{"formula": "YSO", "sg": "No. 64", "xc": "r²SCAN", "wavenumber of the lowest-lying optical phonon at the Brillouin zone centre (negative if imaginary) [cm^-1]": 122.2, "orientation-averaged phonon thermal conductivity at 300 K [W/(m·K)]": 6.460, "direction-averaged lattice contribution to the thermal conductivity at 300 K with every element isotopically pure [W/(m·K)]": 6.483}
{"formula": "CuAg", "sg": "No. 59", "xc": "AM05", "wavenumber of the lowest-lying optical phonon at the Brillouin zone centre (negative if imaginary) [cm^-1]": 77.44}
{"formula": "TaCo2B2", "sg": "No. 139", "case": "biaxially strained by -2.25% in the (110) plane, cell otherwise fixed", "xc": "HSE", "wavenumber of the lowest-lying optical phonon at the Brillouin zone centre (negative if imaginary) [cm^-1]": 166.6}
{"formula": "antiferrodistortive SrTiO3", "case": "uniaxial [100] strain of +2%, laterally clamped", "xc": "r²SCAN", "wavenumber of the lowest-lying optical phonon at the Brillouin zone centre (negative if imaginary) [cm^-1]": -160.7, "one-third of the trace of the high-frequency dielectric tensor": 5.676, "isotropically averaged refractive index n(λ → ∞)": 2.382, "experimental value": "unstrained SrTiO3 (Pm-3m): refractive index = 2.417 (at 580 nm); unstrained SrTiO3 (perovskite, Pm-3m): electronic permittivity = 5.2"}
{"formula": "YSI", "sg": "No. 59", "xc": "HSE06+D3", "wavenumber of the lowest-lying optical phonon at the Brillouin zone centre (negative if imaginary) [cm^-1]": 36.72}
{"formula": "CsAgAsCl6", "sg": "No. 5", "xc": "r²SCAN", "wavenumber of the lowest-lying optical phonon at the Brillouin zone centre (negative if imaginary) [cm^-1]": 23.56}
{"formula": "Hf3PtSe8", "sg": "No. 164", "case": "-1.6% biaxial strain parallel to (0001)", "xc": "rVV10", "wavenumber of the lowest-lying optical phonon at the Brillouin zone centre (negative if imaginary) [cm^-1]": 15.66}
{"formula": "ZrSnPtS6", "sg": "No. 156", "case": "[1-100]–[0001] shear strain: +1.5%", "xc": "r²SCAN+D3(BJ)", "wavenumber of the lowest-lying optical phonon at the Brillouin zone centre (negative if imaginary) [cm^-1]": 22.46}
{"formula": "Si7C", "sg": "No. 38", "case": "[100]–[001] shear strain: +1.12%", "xc": "HSE", "wavenumber of the lowest-lying optical phonon at the Brillouin zone centre (negative if imaginary) [cm^-1]": 97.81}
{"formula": "SiF4", "sg": "No. 217", "xc": "PBEsol+D3", "wavenumber of the lowest-lying optical phonon at the Brillouin zone centre (negative if imaginary) [cm^-1]": 124.5}
{"formula": "ZnAlBO4", "sg": "No. 82", "case": "-1.6% biaxial strain parallel to (001)", "xc": "r²SCAN+D4", "wavenumber of the lowest-lying optical phonon at the Brillouin zone centre (negative if imaginary) [cm^-1]": 191.5, "one-third of the trace of the high-frequency dielectric tensor": 2.961, "isotropically averaged refractive index n(λ → ∞)": 1.721, "birefringence Δn (n_e − n_o)": 0.002}
{"formula": "BaSr3Ni4Si4", "sg": "No. 107", "case": "external pressure of 3 GPa", "xc": "r²SCAN", "wavenumber of the lowest-lying optical phonon at the Brillouin zone centre (negative if imaginary) [cm^-1]": 86.02}
{"formula": "Rb2Li2TeSe", "sg": "No. 74", "case": "uniaxial [001] strain of -1%", "xc": "r²SCAN", "wavenumber of the lowest-lying optical phonon at the Brillouin zone centre (negative if imaginary) [cm^-1]": 54.82, "one-third of the trace of the high-frequency dielectric tensor": 3.937, "isotropically averaged refractive index n(λ → ∞)": 1.984}
{"formula": "Ag2Sb2O7", "sg": "C2/m", "xc": "MACE-MPA-0 (machine-learned potential)", "remark": "doubtful: it relaxed to a cell whose proportions differ from the given one's by over 8%", "wavenumber of the lowest-lying optical phonon at the Brillouin zone centre (negative if imaginary) [cm^-1]": -46.73}
{"formula": "Au2ZnGeS4", "sg": "I-42m", "xc": "r²SCAN", "wavenumber of the lowest-lying optical phonon at the Brillouin zone centre (negative if imaginary) [cm^-1]": -57.36}
{"formula": "ScRhNiLi", "sg": "F-43m", "xc": "HSE", "wavenumber of the lowest-lying optical phonon at the Brillouin zone centre (negative if imaginary) [cm^-1]": 155.4}